First-principles data

When zinc-vacancy-assisted migration of zinc-site lithium in ZnO (path: the lowest for long-range travel within one plane, charge -3) is calculated with hybrid DFT (HSE06) (remark: the pair may not be bound; a rival form or path lies close; not checked against measurements), the migration volume (positive if pressure raises the barrier) is -3.6 Å³, the dE_m/dε for in-plane biaxial strain, (001) plane (ε > 0 in tension) is 57 meV/%, the smallest signed change in migration barrier per unit tensile strain over all orientations, uniaxial stress along [100] is -24 meV/% and the highest change in migration barrier per unit tensile strain over all orientations, uniaxial stress along [100] is 68 meV/%.
When the gas-phase reaction AlMe2(OiPr) → AlMe(OiPr) + Me is calculated with a collision-limit estimate on ωB97M-V//PBE0-D3(BJ) (remark: not checked against measurements), the upper limit of log10 k∞ (k∞ in s⁻¹) at 200 °C is -21.3, the upper limit of log10 k∞ (k∞ in s⁻¹) at 300 °C is -14.4 and the upper limit of log10 k∞ (k∞ in s⁻¹) at 400 °C is -9.6.
We ran scalar-relativistic ωB97M-V on an isolated pair of neutral O and Tc atoms (lowest electronic state found, head-on collision, by centre-of-mass energy) (remark: not checked against measurements) and found that its distance of closest approach r_0 at E = 1000 eV is 0.4397 Å and its distance of closest approach r_0 at E = 3000 eV is 0.2871 Å.
When an interstitial nickel atom (Ni_i) in baddeleyite-type HfO2 is calculated with DD-RSH-CAM, the nearest-neighbour Ni–O distance, charge state +4 is 1.82 Å, the nearest-neighbour Ni–O distance, charge state +2 is 1.93 Å, the nearest-neighbour Ni–O distance, charge state +1 is 1.97 Å and the nearest-neighbour Ni–O distance, charge state 0 is 1.92 Å.